Within hybrid DFT (HSE06), Sb on Si's site in α-quartz SiO2 (P3221) (net spin 1 μB at charge 0 and 0 μB at charge -1, in a metastable form at charge 0) (remark: such values missed their lab check) is found to have a free-to-bound emission linewidth at 0 K (electron capture in charge state 0) of 0.61 eV and a spectral width of the emission at T = 0 K (h⁺ capture, initial q = -1) of 0.59 eV.

A Ga atom (bonded to 5 O; 2.98 Å from the defect) at interstitial H (charge -1; as a hydroxyl; nearest metals Zn at 2.5 Å, Ga at 2.6 Å, In at 2.7 Å, Zn at 2.8 Å and Ga at 3.0 Å) in underdense amorphous InGaZnO4 of density 5.53 g/cm³ was studied in DFT (r2SCAN) (remark: such values missed their lab check; a learned potential made the glass; the structure isn't a minimum in HSE06; metals trap two of the electrons, and in HSE06 such forms are almost never as stable as charge +1; includes a lasting rearrangement of the glass), where its ⁷¹Ga QCC (C_Q) equals -14.5 MHz and its asymmetry parameter of the nuclear quadrupole interaction equals 0.82.